Calculated properties

* SiH4 adsorbed on Si-terminated HfSi(210) (axes b < c < a): rev-vdW-DF2 shortest Si–Hf bond length between adsorbate and surface 2.82 Å, shortest H–Hf bond length between adsorbate and surface 1.98 Å, r_max(Si–H), adsorbate-internal bonds 1.66 Å